First-principles data

## a 4-atom Mn cluster on bare TiN(111), ending in Ti, lowest heaped or upright form
DFT (PBEsol) results
remark: the slab's magnetism may be an artefact
minimum Mn–Mn distance within the cluster: 2.36 Å
nearest-neighbor distance to a surface Ti atom: 2.57 Å
net Bader charge of the cluster: -1.46 e
μ_spin(cluster), Hirshfeld: 6.1 μ_B
cluster–substrate binding energy excluding the relaxation of the detached cluster (positive = bound): 8.75 eV